## Sc8SiAs3Te4 in R-3m, Cl replacing Te (ClTe) (site 1 of 2), 1 out of 8
SG4 results
DOS within ~0.4 eV of EF: 0.438 states/eV per atom

## Pd4Ag3Ga(100) surface in I4/mmm, 6.2 Å thick film
HSEsol results
DOS within ~0.2 eV of EF: 0.209 states/eV per atom

## Pd2NiAu in R-3m, (11-20) surface, 5.5 Å film
r²SCAN results
magnetic moment: 0.37 Bohr magnetons per atom

## ScRu2CoGa4 in R-3m, (11-20) surface, 10.6 Å film
HSEsol results
calculated VBM–CBM gap: 0.00 eV

## L12 PtNi3 in Pm-3m, Sc substituting for Pt, 1 in 8
r²SCAN results
DOS within ~0.4 eV of EF: 1.050 states/eV per atom
spin polarisation of the electronic states near the Fermi level: -65.44 %
M_tot per cell: 18.84 Bohr magnetons
largest on-site spin moment: 0.776 Bohr magnetons

## MgCd3S2Se2 in R3m
AM05 results
remark: doubtful: it includes the strain energy of another functional's geometry
ΔEf: -0.76 eV per atom

## Co2CuSi2 in P4/mbm, Fe replacing Co (FeCo), 1 out of 12
HSE results
DOS within ~0.4 eV of EF: 0.226 states/eV per atom

## L12 VRh3, Sb replacing vanadium (Sb_V), 1 out of 8
GGA-PBEsol results
DOS within ~0.4 eV of EF: 0.738 states/eV per atom

## YRuGa5 in P4/mmm, Ag replacing Ru (AgRu), 1 out of 4
r²SCAN results
energy of substitution: 1.60 eV

## YGa2AlN4 in Pmm2
r²SCAN results
ΔEf: -1.03 eV per atom

## HgZn2SSe2(100) surface in I-4m2, 6.0 Å thick film
GGA-PBEsol results
E_vac − E_CBM: 4.21 eV

## MoRu6Al5(001) surface in Immm, 12.7 Å thick film
HISS results
DOS within ~0.2 eV of EF: 0.311 states/eV per atom

## V5Mo3 in P4/mmm
MACE-MPA-0 (machine-learned potential) results
bulk modulus B0: 238 GPa

## ScZr2Al in P4/mmm, Hf replacing Zr (HfZr), 6.25% Hf-doped
r²SCAN results
DOS within ~0.4 eV of EF: 0.959 states/eV per atom

## Zr3Ir2RhAl3 in P31m, neutral C interstitial, 27-atom cell
r²SCAN+SOC results
DOS within ~0.4 eV of EF: 0.501 states/eV per atom

## RbBeCl3 in Cmc21
HSE results
average volume per atom: 28.7 Å³/atom

## Hf3TiS5Se3 in Cm, P replacing Se (PSe) (next to 2 Hf and 1 Ti), 1 out of 9
PET-OMAD-S+D3(BJ) (machine-learned potential) results
energy of substitution: 1.81 eV

## YRuO4(001) surface in P21/c, 3.6 Å thick film
r²SCAN results
surface energy σ: 1.07 J/m2

## Sc4Rh2CuZn in R-3m, (10-10) surface, 6.6 Å film
r²SCAN results
average nearest-neighbor distance: 2.674 Å
slab thickness d between the centres of the outermost atoms: 5.362 Å
smallest interatomic separation: 2.489 Å

## LaSO(110) surface in Cmce, 10.7 Å thick film
DFT-LDA results
E_vac − E_CBM: 2.16 eV

## Ru3IrCu2Al6 in P4/mmm, neutral Ru monovacancy (VRu) (14-fold site), relative to the pure elements, supercell of 48 atoms
MACE-MPA-0 (machine-learned potential) results
E_form: 1.47 eV

## BaCuAlSi2(100) surface in I-4m2, 4.3 Å thick film
PET-MAD-S 1.6 (machine-learned potential) results
surface energy σ: 0.84 J/m2

## Rb3Ag3SbSe8 in P1, close pair
GGA-PBEsol results
remark: doubtful: the reference from which the result counts may be unsound
defect pairing energy (negative when pairing is favourable): 0.217 eV

## TiCu2Al in P4mm, neutral Cu monovacancy (VCu) (next to 1 Al, 4 Cu and 4 Ti), cell size N_atoms = 48
GGA-PBEsol results
DOS within ~0.4 eV of EF: 0.485 states/eV per atom